Simulation summary

compound & symmetry & system & method & remark & result \\
\hline
silicon vacancy near the interface of HfO$_2$/SiO$_2$ on Si$_{0.75}$Ge$_{0.25}$(001) coherently strained to Si & - & 1.6 Å into Si$_{0.75}$Ge$_{0.25}$ from interface 4, lower (001) face of Si$_{0.75}$Ge$_{0.25}$ against SiO$_2$, site bonded to 4 Si & r²SCAN & one site in one model; one charge is only metastable; includes a wider rearrangement of the stack; the same calculation in HSE06 missed its lab check & energy of the -1/-2 transition level relative to the valence-band edge of Si$_{0.75}$Ge$_{0.25}$ 0.70 eV \\
Al_Cd-doped wurtzite CdS (P63mc, 6.25% of Cd sites, 1.2×10²¹ cm⁻³) & - & ordered neutral dopants, r2SCAN+rVV10 lattice parameters of the pristine host, spin-orbit coupling neglected & r²SCAN & not checked against measurements; the Fermi level is uncertain & E$_F$ − E$_{CBM}$ 1.318 eV \\
HfZrO4 & Pc & F on O's site next to Ta on Hf's site, polar orthorhombic phase, Hf and Zr in alternate (001) planes, charge -1, spin 1/2, on the O site with 2 Hf and 2 Zr at a mean 2.19 Å, about C1 symmetry, nucleus: O with 1 Hf at 2.09 Å, 1 Ta at 2.09 Å and 1 Zr at 2.13 Å, 2.09 Å from the atom with the most spin & PBEsol on HSE06 geometries & this charge is never the stable one & isotropic hyperfine parameter a for ¹⁷O -8.49 MHz; electron–nuclear dipolar coupling constant T for ¹⁷O (A∥ = A$_{iso}$ + 2T) -5.56 MHz; e²qQ/h for ¹⁷O 2.25 MHz; ∫(ρ↑ − ρ↓) dV over the atom's Voronoi cell 0.066 electrons \\
freestanding HfO$_2$ membrane with (010) faces and 6 cation layers, derived from the polar oIII polymorph (Pca2_1) & - & polar axis along c, 1 NH$_3$ adsorbed on each surface per 26 Å² cell & r2SCAN+rVV10 & not checked against measurements & diagonal component of the surface stress tensor along the 5.04 Å cell edge (tension positive) -2.15 N/m; in-plane surface stress normal to the 5.04 Å lattice vector (positive = tensile) 0.77 N/m; magnitude of the shear component of the surface stress along the 5.04 Å axis 0.58 N/m \\